DFT results

* Al4Pt2GaSi (space group P-6m2): PET-OMAD-S (machine-learned potential) wavenumber of the lowest-lying optical phonon at the Brillouin zone centre (negative if imaginary) -93.81 cm-1
* Al3Ga2Sb2As3 (space group Cm), +1% biaxial strain in the (001) plane: PET-OMAD-S (machine-learned potential) wavenumber of the lowest-lying optical phonon at the Brillouin zone centre (negative if imaginary) 52.75 cm-1
* ordered Cd0.8Hg0.2S0.2Se0.8 (space group R3m): PET-MAD-S 1.6 (machine-learned potential) wavenumber of the lowest-lying optical phonon at the Brillouin zone centre (negative if imaginary) 20.10 cm-1
* LaZrCu2Ga2 (space group P-6m2): PET-MAD-S 1.6 (machine-learned potential) wavenumber of the lowest-lying optical phonon at the Brillouin zone centre (negative if imaginary) 73.88 cm-1
* ordered Mg0.5Zn0.5S0.75Te0.25 (space group R3m), under biaxial strain of +1.5% in the (0001) plane: SevenNet-l3i5 (machine-learned potential) wavenumber of the lowest-lying optical phonon at the Brillouin zone centre (negative if imaginary) 35.80 cm-1
* CdSiF6 (space group R-3), under biaxial strain of -1% in the (10-10) plane: SevenNet-0 (machine-learned potential) wavenumber of the lowest-lying optical phonon at the Brillouin zone centre (negative if imaginary) 97.86 cm-1
* Sn2Ge3SSe4 (space group R3m): PBEsol wavenumber of the lowest-lying optical phonon at the Brillouin zone centre (negative if imaginary) 41.73 cm-1
* ordered ZnS0.25Se0.75 (space group P-43m): PBEsol wavenumber of the lowest-lying optical phonon at the Brillouin zone centre (negative if imaginary) 67.07 cm-1, average lattice thermal conductivity at room temperature 16.84 W m-1 K-1, isotopically pure lattice thermal conductivity κ_pure at room temperature, averaged over x, y and z 17.50 W m-1 K-1